compound, space group, method, remark, result
V2O5 (vanadium oxide), "Pmmn, no. 59", "a calculation of effective masses (r2SCAN on HSE06's structure, without spin-orbit coupling)", -, direction-averaged hole mass 6.90 m₀; effective hole mass mh* along the direction of smallest mass 4.32 m₀; largest principal effective mass of holes 14.3 m₀; hole density-of-states effective mass 13.43 m₀; VB1–VB2 splitting at the VBM 0.01 eV; minimum VB1–VB2 splitting over states near the VBM 0.00 eV
SrPbSe2, R-3m, "r2SCAN+rVV10, without spin-orbit coupling, averaged at 300 K", -, direction-averaged hole mass 0.43 m₀
CdIn2TiO6 (cadmium indium titanium oxide), "R3, no. 146", "r2SCAN, averaged at 300 K, over all directions", -, direction-averaged hole mass 3.69 m₀
PtZr2Se6 (platinum zirconium selenide), "P-31m, no. 162", "r2SCAN+rVV10, without spin-orbit coupling, averaged at 300 K, over all directions", -, direction-averaged hole mass 0.69 m₀
As3 Ge1 Si2, "Cmc2_1, no. 36", "r2SCAN+rVV10, without spin-orbit coupling, averaged at 300 K, over all directions", -, direction-averaged hole mass 0.27 m₀
TlBiZr2Se6, R-3, "r2SCAN, without spin-orbit coupling, averaged at 300 K, over all directions", -, direction-averaged hole mass 1.06 m₀
As1 S1 Sc1 Se2, "P6_3/m, no. 176", "r2SCAN+rVV10, without spin-orbit coupling, averaged at 300 K, over all directions", -, direction-averaged hole mass 0.56 m₀
Al1 N1 O2 Si1, "Cc, no. 9", "r2SCAN, averaged at 300 K, over all directions", -, direction-averaged hole mass 5.69 m₀
Ag2ZnSiO4, Pc, "r2SCAN, averaged at 300 K, over all directions", -, direction-averaged hole mass 4.82 m₀
Ge1 Hg1 Na2 S4, "Pmn2_1, no. 31", "r2SCAN, averaged at 300 K, over all directions", -, direction-averaged hole mass 1.95 m₀
Tl2NiMnO6 (thallium nickel manganese oxide), "Ibca, no. 73", "r2SCAN+U, averaged at 300 K", -, direction-averaged hole mass 2.99 m₀
Tl2CoMnO6 (thallium cobalt manganese oxide), "P2_1/c, no. 14", "r2SCAN+U, averaged at 300 K", -, direction-averaged hole mass 1.22 m₀
Ge1 Mg2 S4, "Imma, no. 74", "r2SCAN+rVV10, averaged at 300 K", -, direction-averaged hole mass 1.09 m₀
Ba2PbTiO6 (barium lead titanium oxide), "Fm-3m, no. 225", "r2SCAN, averaged at 300 K, over all directions", -, direction-averaged hole mass 2.02 m₀
Ca3Sc2Ge3O12, Ia-3d, "r2SCAN, averaged at 300 K, over all directions", -, direction-averaged hole mass 3.68 m₀
K4 O5 Te1, "I4, no. 79", "r2SCAN, averaged at 300 K, over all directions", or more, direction-averaged hole mass 50.00 m₀